Compound & Space group & Theory & Remark & Result \\
\hline
YIn$_{4}$N$_{5}$ & P3m1 & r2SCAN meta-GGA & - & volume per atom 15.4 Å^3/atom \\
Au2CmBr5 & I41/amd & r²SCAN+rVV10 & - & ΔH$_{f}$ -0.80 eV atom⁻¹ \\
P$_{2}$S$_{5}$ & Fdd2 & TASK & - & calculated TASK lowest direct band gap minus fundamental band gap 0.04 eV \\
NdTiTe$_{3}$ & C2/m & HSE06+D3 & 4f moments left out; the magnetic order is undecided & maximum local magnetic moment 0.88 μ_B; volume magnetization μ$_{0M}$ 0.00 T; energy of the lowest non-ferromagnetic order relative to the ferromagnetic state -1 meV per magnetic atom \\
YRhWO$_{6}$ & P2$_{1}$/c & r²SCAN+rVV10 & - & calculated density 7.47 g cm⁻³; decomposition energy (negative if stable) 0 meV atom⁻¹; cohesive energy 6.44 eV atom⁻¹ \\
Ca$_{3}$TbAlTi$_{3}$O$_{12}$ & Ia-3 & B3LYP & - & calculated density 4.10 g cm⁻³; decomposition energy (negative if stable) 45 meV atom⁻¹ \\
InSnSiN3 & Pm & r²SCAN+rVV10 & - & ΔH$_{f}$ -0.44 eV atom⁻¹ \\
ZnSeI$_{4}$ & I-4 & r2SCAN meta-GGA & - & ΔH$_{f}$ -0.27 eV atom⁻¹ \\
AlGeSe & P6$_{3}$mc & HSE06 hybrid DFT & - & calculated band gap 1.17 eV \\
Sc$_{2}$CrMoN$_{5}$ & P-1 & r2SCAN meta-GGA & - & ΔH$_{f}$ -1.17 eV atom⁻¹ \\
Cr2Mn2Ir3Pt & Pmm2 & r2SCAN meta-GGA & - & rigidity modulus 100 GPa; elastic modulus (E) 258 GPa \\
Ba$_{6}$AuScAl$_{2}$Ta$_{2}$O$_{18}$ & Immm & r2SCAN meta-GGA & - & calculated density 7.47 g cm⁻³; decomposition energy (negative if stable) 51 meV atom⁻¹; cohesive energy 6.08 eV atom⁻¹ \\
AsTeS & P-1 & optB86b-vdW & - & volume per atom 27.1 Å^3/atom \\
CuZn$_{2}$O$_{3}$ & P-4m2 & r2SCAN meta-GGA & - & calculated density 5.84 g cm⁻³; decomposition energy (negative if stable) 46 meV atom⁻¹; cohesive energy 3.86 eV atom⁻¹ \\
4H-SiC & - & AFQMC on cohesion (against r²SCAN) & - & AFQMC correction to the cohesive energy 0.03 eV atom⁻¹ \\
TlCu$_{3}$O$_{6}$ & Cmmm & r²SCAN+U & - & calculated density 7.59 g cm⁻³; decomposition energy (negative if stable) 116 meV atom⁻¹ \\